First-principles data

Q: What does PBEsol give for a neutral vacancy on the C sublattice (V_C) in HfZrC in P3m1, trigonal (27-atom supercell, referenced to the pure elements)?
A: The ΔEf is 2.64 eV.

Task: estimate the PBEsol result for a neutral Ga antisite on the Al site (Ga_Al) (site 1 of 3) in YGaAl6N8 in P-42m, tetragonal (32-atom supercell, referenced to the pure elements).
Answer: ΔEf 1.70 eV

Q: What does AM05 give for a neutral vacancy on the Cu sublattice (V_Cu) in Ba2Sr2Cu in P4/mmm, tetragonal (30-atom supercell, referenced to the pure elements)?
A: The ΔEf is -0.48 eV.

Q: What does PET-OMat-S (machine-learned potential) give for a neutral vacancy on the Ni sublattice (V_Ni) in ScNi2Si in P63/mmc, hexagonal (32-atom supercell, referenced to the pure elements)?
A: The ΔEf is 1.46 eV.

Task: estimate the PBEsol result for a neutral Zr antisite on the Sn site (Zr_Sn) in Zr5Sn3S in P63/mcm, hexagonal (36-atom supercell, referenced to the pure elements).
Answer: ΔEf 2.51 eV

Task: estimate the PET-OMat-S (machine-learned potential) result for a neutral Nb vacancy in NbPd6Zn in P4/mmm (32-atom cell, from the pure elements).
Answer: ΔEf 3.34 eV

Q: What does vdW-DF-cx give for a neutral Sr vacancy in SrCaNI in P-6m2 (32-atom cell, from the pure elements) (remark: doubtful: it includes the strain energy of another functional's geometry)?
A: The ΔEf is 5.19 eV.

Q: What does optB88-vdW give for a neutral Hg interstitial in CdHg4S2Se3 in Imm2 (30-atom cell, from the pure elements) (remark: doubtful: it includes the strain energy of another functional's geometry)?
A: The ΔEf is 1.89 eV.

Task: estimate the MACE-MPA-0 (machine-learned potential) result for a neutral La antisite on the Sb site (La_Sb) in Na2LaSbTe4 in P2/m, monoclinic (32-atom supercell, referenced to the pure elements).
Answer: ΔEf -3.90 eV

Q: What does PBEsol give for a neutral Y vacancy in a sheet of YBr3 (32-atom cell, Br-rich)?
A: The ΔEf is 2.17 eV.

Task: estimate the HSE06 result for a neutral Ni interstitial in CaNiCu4 in P-6m2 (36-atom cell, from the pure elements) (remark: doubtful: it includes the strain energy of another functional's geometry).
Answer: ΔEf 1.72 eV

Task: estimate the MACE-MPA-0 (machine-learned potential) result for the neutral P self-interstitial (P_i) in TaNb2P3 in Cm, monoclinic (48-atom supercell, referenced to the pure elements).
Answer: ΔEf 2.06 eV

Q: What does r²SCAN+rVV10 give for a neutral Mo-on-Te antisite (site 1 of 4) in TiMo3Te8 in Cm (24-atom cell, from the pure elements)?
A: The ΔEf is 3.73 eV.

Q: What does r²SCAN+D3(BJ)-ATM give for a neutral vacancy on the O sublattice (V_O) (3-fold site) in Sr2MgPoO6 in C2/m, monoclinic (30-atom supercell, referenced to the pure elements)?
A: The ΔEf is 2.31 eV.

Q: What does r2SCAN give for a neutral Sc antisite on the Fe site (Sc_Fe) in ScFe4Al8 in I4/mmm, tetragonal (26-atom supercell, referenced to the pure elements)?
A: The ΔEf is 2.02 eV.

Task: estimate the rev-vdW-DF2 result for a neutral vacancy on the S sublattice (V_S) (next to 1 Mo and 2 W) in W2TiMoS8 in Pmm2, orthorhombic (24-atom supercell, referenced to the pure elements) (remark: doubtful: it includes the strain energy of another functional's geometry).
Answer: ΔEf 3.61 eV

Task: estimate the r2SCAN result for a neutral Nb-on-Mo antisite in TaNb6MoC4 in P3m1 (48-atom cell, from the pure elements).
Answer: ΔEf -0.63 eV

Task: estimate the r2SCAN result for a neutral In antisite on the Ca site (In_Ca) in Ca2Pt3InGa4 in P-4m2, tetragonal (30-atom supercell, referenced to the pure elements).
Answer: ΔEf 2.56 eV

Task: estimate the HSE06 result for a neutral Cu-on-Zr antisite in CaZrCu2 in P4/mmm (32-atom cell, from the pure elements) (remark: doubtful: it includes the strain energy of another functional's geometry).
Answer: ΔEf 0.68 eV

Q: What does HSE06+D3(BJ) give for a neutral vacancy on the Sn sublattice (V_Sn) (site 2 of 2) in Zr2TiSn2Se10 in P3m1, trigonal (45-atom supercell, referenced to the pure elements) (remark: doubtful: it includes the strain energy of another functional's geometry)?
A: The ΔEf is 3.08 eV.

Task: estimate the r2SCAN result for a neutral O interstitial in Ti3VO8 in Immm (36-atom cell, from the pure elements) (remark: doubtful: it includes the strain energy of another functional's geometry).
Answer: ΔEf 1.61 eV

Q: What does PET-OMat-S (machine-learned potential) give for a neutral W antisite on the Nb site (W_Nb) (site 1 of 2) in Nb3W4Mo in P4/mmm, tetragonal (32-atom supercell, referenced to the pure elements)?
A: The ΔEf is -0.15 eV.

Q: What does optB88-vdW give for a neutral Li vacancy in Li2HgBr4 in P-42m (28-atom cell, from the pure elements)?
A: The ΔEf is 4.13 eV.

Q: What does BEEF-vdW give for a neutral Ti-on-In antisite in Ti6InBi in Amm2 (32-atom cell, from the pure elements) (remark: doubtful: it includes the strain energy of another functional's geometry)?
A: The ΔEf is 0.57 eV.

Q: What does PBEsol give for a neutral Y antisite on the Al site (Y_Al) in CaY2AlO in P4/mmm, tetragonal (30-atom supercell, referenced to the pure elements)?
A: The ΔEf is 3.30 eV.

Task: estimate the HSE06 result for a neutral Pt antisite on the Si site (Pt_Si) in Zr2PtSi2 in Immm, orthorhombic (35-atom supercell, referenced to the pure elements) (remark: doubtful: it includes the strain energy of another functional's geometry).
Answer: ΔEf 0.44 eV

Q: What does r2SCAN give for a neutral vacancy on the N sublattice (V_N) (site 2 of 3) in Ti2CrN3 in P-3m1, trigonal (48-atom supercell, referenced to the pure elements)?
A: The ΔEf is 2.57 eV.

Task: estimate the PBEsol result for a neutral vacancy on the Al sublattice (V_Al) (next to 1 Al) in Ca5Al4 in C2/m, monoclinic (aluminum-rich, 36 atoms/cell).
Answer: ΔEf 0.72 eV

Q: What does HSE06 give for a neutral Ir interstitial in IrGe4 in C2/c (30-atom cell, Ir-rich) (remark: doubtful: it includes the strain energy of another functional's geometry)?
A: The ΔEf is -0.35 eV.

Q: What does r2SCAN give for a neutral K vacancy (site 1 of 2) in RbK2LaI6 in R3 (30-atom cell, from the pure elements)?
A: The ΔEf is 4.63 eV.

Q: What does MACE-MPA-0 (machine-learned potential) give for a neutral Zn antisite on the Pt site (Zn_Pt) in Pt2Cu5Zn in Pbam, orthorhombic (32-atom supercell, referenced to the pure elements)?
A: The ΔEf is 0.65 eV.

Q: What does LDA give for a neutral vacancy on the Si sublattice (V_Si) (site 3 of 3) in CoSi4 in P3121, trigonal (silicon-rich, 30 atoms/cell) (remark: doubtful: it includes the strain energy of another functional's geometry)?
A: The ΔEf is 1.80 eV.